Simulation summary

crystal	system	method	remark	¹⁷O QCC (C_Q) [MHz]
Ga2O3 in the amorphous phase	O atom (bonded to 3 Ga; 3.43 Å from the defect) at interstitial H (charge +1; as a hydroxyl; nearest metals Ga at 2.4 Å, Ga at 2.5 Å, Ga at 3.0 Å, Ga at 3.3 Å and Ga at 3.4 Å)	HSE06 on r2SCAN geometries	such values missed their lab check; a learned potential made the glass	6.31